Rh₃Si₂Y (#191)
functional: r2SCAN+rVV10
mean atomic volume: 15.7 Å³ per atom

BrLa (#194)
functional: r2SCAN
electron-phonon resistivity at 300 K: 24.8 μΩ-cm